First-principles data

At the PBEsol ΔSCF on r2SCAN+rVV10 geometries level, a surface Ti atom (bonded to 6 Si, and to O of the adsorbate; level with the adsorbate-free surface's top heavy atom) beside reacted SOCl2 (split into S (on Si and Ti), O (on Si and Ti) and 2 × Cl (on Ti)) on clean C54 TiSi₂(001) surface (surface coverage 0.64 nm⁻²) (remark: its lab check passed, but had no case like this; the thin slab distorts; the surface is metastable, as it has a lower form; other products may be lower) shows a Ti 2p3/2 binding energy shift relative to the substrate peak of 0.78 eV.
At the rev-vdW-DF2 level, the reaction Rh(C2H4)2(acac)* → Rh(CH3C(O)CHC(CH2)O)(C2H4)2* + H* on Rh(100) (acac: acetylacetonate) (remark: this method missed its lab check) shows a barrier height from the adsorbed reactant to the transition state of 0.56 eV and a transition-state level on the energy profile, with the gas-phase reactant as zero of -2.49 eV.